Computed values

## InClBr2 in No. 1
DD-RSH-CAM+SOC results
calculated lowest direct band-gap energy E_dir: 5.282 eV

## Mg3Ca3Ge2O2 in No. 42
SG4 results
average volume per atom: 17.8 Å³/atom

## GaP in No. 136
PET-OMAD-S (machine-learned potential) results
bulk modulus K: 74 GPa
measured: GaP (F-43m): bulk modulus 89.3 GPa

## AlCaAs in No. 139
HSE results
calculated band gap: 0.00 eV